Crystal & Symmetry & Theory & Volume [Å³/atom] \\
\hline
Cs4Te3Se & P2/m & r²SCAN+rVV10 & 42 \\